formula; symmetry; functional; remark; energy of mixing ΔE_mix (reference states: PdSe and NiSe, both in space group P63/mmc) [meV atom⁻¹]
NiPdSe₂; Pnnm; vdW-DF3-opt1; doubtful: it includes the strain energy of another functional's geometry; 21.34